| Compound | Case | Functional | Remark | Gibbs energy of the product complex relative to the separated reactants (25 °C) [kJ/mol] |
|---|---|---|---|---|
| the aqueous cleavage of the Hf-O bond of Hf(OH)3-OTi(OH)3 (a cluster model of doped or mixed HfO2) by HF | 3 further explicit waters, etchant at 1 mol/L, a path on which the metal first binds the new group | LC-ωPBE-D3(BJ)/SMD//B3LYP-D4 | this method missed its lab check; includes the metal's uptake of water; the metal may hold too few waters; forms with a further bridge, which can be much lower, were left out | -68.7 |
| Si-Si scission by OH⁻(aq) (Si model cluster: Si(OH)3-SiH2OH) | explicit solvation by 3 further H2O, 1 mol dm⁻³ etchant, by an associative mechanism | ωB97M-V/C-PCM//B3LYP-D4 | this method missed its lab check | -169.1 |
| Ge-Ge scission by OH⁻(aq) (Ge model cluster: Ge(OH)3-GeH3) | explicit solvation by 3 further H2O, 1 mol dm⁻³ etchant, by an associative mechanism | r2SCAN-D4/SMD//B3LYP-D4 | this method missed its lab check | -4.0 |
| breaking of the silicon-silicon bond in Si(OH)F2-SiH3 (a molecular model of silicon) by HF under aqueous conditions | explicit solvation by 3 further H2O, 1 mol dm⁻³ etchant, by an associative mechanism | LC-ωPBE-D3(BJ)/SMD//B3LYP-D4 | this method missed its lab check | -81.2 |
| Si–Si scission by OH⁻(aq) at Si(OH)-Si in the Si(100) cluster model (dimer backbond, H-terminated Si9 cage) | explicit solvation by 3 further H2O, 1 mol dm⁻³ etchant, by an associative mechanism | ωB97M-V/C-PCM//B3LYP-D4 | this method missed its lab check | -103.4 |
| the aqueous cleavage of the Si-N bond of Si(OH)3-N(SiH3)2 (a cluster model of silicon nitride) by HF | 3 further explicit waters, etchant at 1 mol/L, associative path | ωB97M-V/SMD//B3LYP-D4 | this method missed its lab check | -24.8 |
| Si–N bond scission by aqueous HF/CH3COOH in the SiN_x model cluster Si(NH2)3-NHSiH3 | 3 extra explicit H2O, [preassociated etchant] = 1 M, associative mechanism | LC-ωPBE-D3(BJ)/SMD//B3LYP-D4 | this method missed its lab check | -97.8 |
| the aqueous cleavage of the Ge-N bond of Ge(OH)3-NHGe(OH)3 (a cluster model of the oxidised surface of a nitride of Ge) by HF | 3 further explicit waters, etchant at 1 mol/L, associative path | ωB97M-V/SMD//B3LYP-D4 | this method missed its lab check | -7.7 |
| the aqueous cleavage of the Si-C bond of SiF3-CH3 (a cluster model of a low-k organosilicate) by acid hydrolysis with H3O⁺ | 1 further explicit water, etchant at 1 mol/L, associative path | PBE0-D3(BJ)/SMD//B3LYP-D4 | this method missed its lab check; a structure keeps a stray imaginary mode; with so few waters the separated reactants lie too high, so the etchant seems too reactive | -0.9 |
| the aqueous cleavage of the Si-N bond of SiF3-NH2 (a cluster model of silicon nitride) by F⁻ | 3 further explicit waters, etchant at 1 mol/L, associative path | DLPNO-CCSD(T)/CBS//B3LYP-D4 plus ωB97M-V/SMD solvation | this method missed its lab check | -46.0 |
| aqueous reaction Si(NH2)2NH(SiH2NH) (ring cluster model of silicon nitride) + HF with Si–N cleavage at Si(NH2)2-NH | explicit solvation by 3 further H2O, 1 mol dm⁻³ etchant, by an associative mechanism | r2SCAN-D4/SMD//B3LYP-D4 | this method missed its lab check | -151.7 |
| attack of HF2⁻, accompanied by NH4⁺, that cleaves the W–O bond of WO2(OH)-OWO2OH (a molecular model of WO3) in water | explicit solvation by 3 extra waters, 1 molar etchant in preassociated form, bond from metal to entering group formed first | PBE0-D3(BJ)/SMD//B3LYP-D4 | this method missed its lab check; includes the metal's uptake of water; the metal may hold too few waters; forms with a further bridge, which can be much lower, were left out | -33.9 |
| aqueous cleavage of the Si-N bond of Si(NH2)2F-NHSiH3 (a cluster model of silicon nitride) by NH2OH (by its O) | explicit solvation by 3 further H2O, 1 mol dm⁻³ etchant, by an associative mechanism | ωB97M-V/C-PCM//B3LYP-D4 | this method missed its lab check | -20.0 |
| aqueous etch step in which H2O, aided by the H2PO4⁻ ion, breaks the Si-O bond of the SiO2 model cluster Si(OH)3-OSiH3 | explicit solvation by 3 further H2O, 1 mol dm⁻³ etchant, by an associative mechanism | PBE0-D3(BJ)/SMD//B3LYP-D4 | this method missed its lab check | 17.3 |
| the aqueous cleavage of the Ge-Ge bond of Ge(GeH3)(OH)2-GeH3 (a cluster model of germanium) by OH⁻ | 3 further explicit waters, etchant at 1 mol/L, associative path | r2SCAN-D4/SMD//B3LYP-D4 | this method missed its lab check | -3.1 |
| aqueous Si–Si hydrolysis of the silicon model cluster SiF3–Si(SiH3)3 | 3 additional explicit water molecules, pure water, associative mechanism | ωB97M-V/SMD//B3LYP-D4 | this method missed its lab check | -82.8 |
| aqueous In-As scission with HBr as the etching species (In(OH)2(H2O)-AsH2 cluster for InAs) | explicit solvation by 3 extra waters, 1 molar etchant in preassociated form, bond from metal to entering group formed first | ωB97M-V/SMD//B3LYP-D4 | this method missed its lab check; includes the metal's uptake of water; the metal may hold too few waters | -15.7 |
| the aqueous cleavage of the Si-Si bond of SiH3-SiH3 (a cluster model of silicon) by OH⁻ | 3 further explicit waters, etchant at 1 mol/L, associative path | ωB97M-V/C-PCM//B3LYP-D4 | this method missed its lab check | -77.3 |
| aqueous Si-Ge scission with F⁻ as the etching species (SiH2F-GeH3 cluster for SiGe) | explicit solvation by 3 further H2O, 1 mol dm⁻³ etchant, by an associative mechanism | ωB97M-V/SMD//B3LYP-D4 | this method missed its lab check | -92.1 |
| Si–O hydrolysis (cluster: Si(OSiH3)(OH)F-OSiH3, model for: SiO2, reagent and solvent: water) | 3 additional explicit water molecules, pure water, associative mechanism | ωB97M-V/SMD//B3LYP-D4 | this method missed its lab check | 20.7 |
| the aqueous cleavage of the Si-N bond of SiF2-NH in the ring SiF2NH(SiH2NH)2 (a cluster model of silicon nitride) by acid hydrolysis with H3O⁺ | 3 further explicit waters, etchant at 1 mol/L, associative path | ωB97M-V/SMD//B3LYP-D4 | this method missed its lab check | -55.7 |
| acid hydrolysis of the Si–N bond in the silicon nitride cluster model Si(NHSiH3)2(NH2)-NH2 by H3O⁺ in aqueous solution | explicit solvation by 3 further H2O, 1 mol dm⁻³ etchant, by an associative mechanism | ωB97M-V/C-PCM//B3LYP-D4 | this method missed its lab check | -96.1 |
| Si-O acid hydrolysis of Si(OH)F2-OH by H3O⁺(aq) | explicit solvation by 3 further H2O, 1 mol dm⁻³ etchant, by an associative mechanism | r2SCAN-D4/SMD//B3LYP-D4 | this method missed its lab check; probably too high, as the hydronium must stay beside the bond | 25.2 |
| aqueous cleavage of the Al-O bond of Al(OH)2(H2O)-OSi(OH)3 (a cluster model of a silicate of Al) by NH2OH (by its O) | 3 additional explicit water molecules, 1 M etchant, pathway in which the metal first binds the incoming group | r2SCAN-D4/SMD//B3LYP-D4 | this method missed its lab check; includes the metal's uptake of water; the metal may hold too few waters; forms with a further bridge, which can be much lower, were left out | -18.6 |
| the aqueous cleavage of the Ge-Ge bond of Ge(OGeH3)3-GeH3 (a cluster model of germanium under its native oxide) by OH⁻ | 3 further explicit waters, etchant at 1 mol/L, associative path | LC-ωPBE-D3(BJ)/SMD//B3LYP-D4 | this method missed its lab check | 0.9 |
| the aqueous cleavage of the Ge-O bond of GeCl(OH)2-OGeH3 (a cluster model of GeO2) by OH⁻ | 3 further explicit waters, etchant at 1 mol/L, associative path | ωB97M-V/C-PCM//B3LYP-D4 | this method missed its lab check | -57.3 |
| the aqueous cleavage of the Zn-O bond of Zn(OH)(H2O)2-OSn(OH)3 (a cluster model of an oxide of In, Ga, Zn or Sn, such as IGZO or ITO) by HF2⁻ | 3 further explicit waters, etchant at 1 mol/L, a path on which the metal first binds the new group | ωB97M-V/SMD//B3LYP-D4 | this method missed its lab check; includes the metal's uptake of water; the metal may hold too few waters; forms with a further bridge, which can be much lower, were left out | -95.8 |
| Si–O hydrolysis (cluster: Si(OSiH3)2(OCH3)-OSiH3, model for: SiO2, reagent and solvent: water) | 3 additional explicit water molecules, pure water, associative mechanism | LC-ωPBE-D3(BJ)/SMD//B3LYP-D4 | this method missed its lab check | 31.4 |
| aqueous cleavage of the Si-O bond of Si(OH)2F-OSiH3 (a cluster model of SiO2) by water (helped by NH4⁺) | explicit solvation by 3 further H2O, 1 mol dm⁻³ etchant, by an associative mechanism | PBE0-D3(BJ)/SMD//B3LYP-D4 | this method missed its lab check | 26.7 |
| Si–H bond scission by HF2⁻(aq) in the Si(OSiH3)2(SiH3)–H cluster representing the native oxide of Si | explicit solvation by 3 further H2O, 1 mol dm⁻³ etchant, by an associative mechanism | ωB97M-V/SMD//B3LYP-D4 | this method missed its lab check | -97.4 |
| H3O⁺-assisted cleavage of the Si–O bond by H3PO4 in water for the Si(OH)2F-OSi(OH)3 cluster model of SiO2 | 3 extra explicit H2O, [preassociated etchant] = 1 M, associative mechanism | PBE0-D3(BJ)/SMD//B3LYP-D4 | this method missed its lab check | 19.0 |
| the aqueous cleavage of the Zr-O bond of Zr(OH)3-OSi(OH)3 (a cluster model of a silicate of Zr) by HF with H3O⁺ | 3 further explicit waters, etchant at 1 mol/L, its parts already together, a path on which the metal first binds the new group | ωB97M-V/C-PCM//B3LYP-D4 | this method missed its lab check; includes the metal's uptake of water; the metal may hold too few waters; forms with a further bridge, which can be much lower, were left out | -111.5 |